Computed values

Q: What does MS2 give for GaSe in P63/mmc ((11-20) in-plane biaxial strain of +1%)?
A: The DOS within ~0.2 eV of E_F is 0.298 states/eV per atom.